DFT results

tetragonal Ni$_3$Pt$_4$Cu (No. 139) by DFT (PBEsol) → K$_0$ 243 GPa
Ni2CdZnSe4 (I-42m) by PET-OMat-S (machine-learned potential) → K$_0$ 61 GPa
cubic TiO by DFT (r2SCAN) → K$_0$ 241 GPa
MgZrPdCd (F-43m) by DFT (PBEsol) → K$_0$ 109 GPa